We ran DD-RSH-CAM on an O_F center (site 1 of 6) in MgScAg2F7 (#44) (1/28 substitution) and found that its theoretical width of the largest electronic gap close to EF is 6.045 eV, its theoretical energy gap between occupied and unoccupied states is 6.045 eV, its total spin moment per cell is 1 μB and its largest single-site spin moment (m_max) is 0.759 μB. We ran DFT-PBEsol on MgHg2SeTe2 (#8) and found that its GH is 13.07 GPa, its aggregate Young's modulus Y (VRH) is 35.53 GPa, its Voigt-Reuss-Hill Poisson ratio ν_VRH is 0.359, its vL (polycrystal) is 3.009 km s⁻¹, its polycrystalline shear wave velocity is 1.410 km s⁻¹ and its Debye temperature from elastic constants is 148.9 K.